Calculated properties

clean m-HfO2(-111), surface Hf atom (bonded to 6 O, and to N of the adsorbate; 0.8 Å below the adsorbate-free surface's top heavy atom) beside intact adsorbed SiMe2(NMe2)2, θ = 0.76 nm⁻²; HSE06 ΔSCF on r2SCAN+rVV10 geometries (remark: its lab check passed, but had no case like this; its calibration, in a metal, may not carry over; at best metastable, as a reacted form is lower; less sure for a transition metal in a compound); core-level Hf 4f7/2 binding energy (from the vacuum level of the adsorbate-free surface, calibrated to one measured line) 21.43 eV